First-principles data

Ta7B4C4 (Immm)
functional: r²SCAN
ρ_calc: 13.96 g cm⁻³
decomposition energy (negative if stable): -15 meV per atom
cohesive energy: 8.12 eV per atom
N(EF): 0.17 per eV per atom

ZrP2O6F2 (P-3m1)
functional: r²SCAN+D4
ρ_calc: 3.16 g cm⁻³

Ti2ZrS (P42/n)
functional: r²SCAN
ρ_calc: 5.54 g cm⁻³
decomposition energy (negative if stable): 98 meV per atom
cohesive energy: 5.38 eV per atom
N(EF): 0.68 per eV per atom

CsCl-type CdO
functional: r²SCAN
ρ_calc: 8.84 g cm⁻³
decomposition energy (negative if stable): 424 meV per atom
cohesive energy: 2.77 eV per atom
N(EF): 0.06 per eV per atom
measured: CdO (Fm-3m): cohesive energy 147.5 kcal/mol (atomization energy per formula unit); CdO (rock salt, Fm-3m): density 8.2386 g/cm³ (300 K, X-ray density)

rocksalt ThGe
functional: r²SCAN+rVV10
ρ_calc: 9.04 g cm⁻³
decomposition energy (negative if stable): -134 meV per atom
cohesive energy: 6.11 eV per atom
N(EF): 0.24 per eV per atom
measured: density 9.15 g/cm³ (NaCl type, pycnometry)

Al3W2Ge (C2)
functional: r²SCAN
ρ_calc: 9.61 g cm⁻³
decomposition energy (negative if stable): 57 meV per atom
cohesive energy: 5.18 eV per atom
N(EF): 0.34 per eV per atom

Al3NiHf2 (R-3m)
functional: r²SCAN
ρ_calc: 8.56 g cm⁻³
decomposition energy (negative if stable): 17 meV per atom
cohesive energy: 5.30 eV per atom
N(EF): 0.63 per eV per atom

Zr3MgN (Pmn21)
functional: r²SCAN
ρ_calc: 5.50 g cm⁻³
decomposition energy (negative if stable): 153 meV per atom
cohesive energy: 5.40 eV per atom
N(EF): 0.68 per eV per atom